Calculated properties

formula, symmetry, functional, mean electron effective mass [electron masses]
Al3InP3Sb, "P3m1, trigonal", r²SCAN+rVV10, 0.34
CdGaAlSTeSe2, P1, r2SCAN, 0.20